First-principles data

r2SCAN gives tetragonal HfZr4Ag (space group P4/mmm, No. 123) (remark: doubtful) a Drude ħω_p (c-axis component) of 2.674 eV. PBEsol predicts that rhombohedral Hf2CS (space group R-3m, No. 166) (remark: doubtful) has a Drude ħω_p (c-axis component) of 1.809 eV and a ρ0λ along c of 64.47 10⁻¹⁶ Ω m².